DFT results

Calculations on the reaction Ti-O + H2O → Ti-OH + H-O of one molecule with one Ti-O bond in amorphous TiSi2O6 network (attack at Ti with 5 O nearest neighbors, breaking a typical 1.8 Å bond to O, which has 1 Si and 1 Ti as neighbors and a bond angle of 123°) with rev-vdW-DF2 on r2SCAN+rVV10 geometries (remark: barely checked against measurements; a learned potential made the glass; other bonds change too; probably about 0.2 eV too low, to judge by coupled cluster on molecules; the search is unsure in glasses with a metal; includes the molecule's move from another atom, where it may react more easily; the attacked bond doesn't fully break; a higher saddle may lie on the way) yield an activation energy relative to the molecule's lowest-energy state next to the bond of 1.14 eV.
With r2SCAN meta-GGA, we obtain for a Ga atom (bonded to 4 O; 3.11 Å from the defect) at interstitial H (charge -1; as H on metal; nearest metals Zn at 1.8 Å, In at 1.8 Å, Ga at 2.5 Å, Ga at 3.1 Å and In at 3.2 Å) in In-Ga-Zn oxide (amorphous, 2:2:1 metal atomic ratio) (remark: not checked against measurements; a learned potential made the glass; usually not the lowest form at this charge; without the cell's charged background, about 0.2 eV higher per unit of positive charge; with the core hole its sign may differ) an initial-state contribution to the Ga 1s binding energy shift from the average over Ga atoms in the defect-free film of 0.02 eV and a Ga 1s BE shift (initial state only, same atom, defective minus pristine) of -0.05 eV.
Calculations on the reaction Ru(EtCp)2* + O* → Ru(EtCp)* + cyclo[C(CH2CH3)(O)CHCHCHCH]* on Ru(10-15) with RPBE//rev-vdW-DF2 (remark: this method puts whole depositions too far uphill) yield a reaction energy at infinite separation of the adsorbed species of -1.09 eV.
Calculations on aluminum–hafnium divacancy in Al3Hf (space group I4/mmm) (D0₂₂ phase) with PBEsol + transition-state theory with r2SCAN vibrations (remark: the same calculation in r2SCAN missed its lab check on diffusion in compounds) yield a log10 D_defect (cm²/s) at 300 °C, in-plane (⊥ c) of -14.1.
With r2SCAN+rVV10, we obtain for one H2 molecule in amorphous Si44O66 (SiOₓ, x = 1.5) (lowest-energy interstitial site of one cell, centre 2.84 Å from the nearest pristine host atom, shortest contact with the host H···O 2.54 Å) (remark: not checked against measurements; the glass is a bond-switching model) a solution energy (relative to the free gas, negative if bound) of -0.13 eV and a zero-point correction to the dissolution energy of 0.07 eV.
With HSE06 + Boltzmann transport with a constant relaxation time, we obtain for α-NbPt3 (r²SCAN meta-GGA geometry, axes labelled b, c, a from longest to shortest) (remark: the same calculation in r2SCAN missed its lab check on Hall coefficients for a constant mean free path; so anisotropic that a polycrystal's value can lie far from the mean) an initial slope dρ_H/dB of the ordinary Hall resistivity for B ∥ a at 295 K (negative if electron-like) of 8.54 ×10⁻¹⁰ m³/C, an ordinary Hall effect (OHE) coefficient in a weak b-axis magnetic field at 295 K (negative for electrons) of 6.19 ×10⁻¹⁰ m³/C, an ordinary Hall coefficient R_0 in the low-field limit (T = 295 K, H ∥ c, negative for electrons) of 3.42 ×10⁻¹⁰ m³/C and a 295 K ordinary Hall coeff. (low field, avg. over directions, − for electrons, + for holes) of 6.05 ×10⁻¹⁰ m³/C.
With r2SCAN+rVV10//rev-vdW-DF2, we obtain for the reaction Ti(CH3NCH2)* → Ti* + CH3NCH2* on Si-terminated C49-TiSi2(021) (axes a < c < b) (remark: this method puts whole depositions too far uphill) a reaction energy at infinite separation of the adsorbed species of 0.37 eV.
Calculations on phosphorus segregated at the Mo(001)∥TiN(001) coincidence interface (one solute per 0.79 nm² of interface, lattice-matched at 8:9 surface cells with a 45° twist, mismatch strain of -0.7% and -0.7% taken up by TiN) with r2SCAN meta-GGA (remark: this method missed its lab check; an idealized interface, with no sites tried inside the TiN) yield a Rice-Wang change in work of separation per solute atom, solute on the TiN fracture surface (negative if embrittling) of 2.38 eV and a change in work of separation per unit area, solute on the TiN fracture surface of 0.48 J/m^2.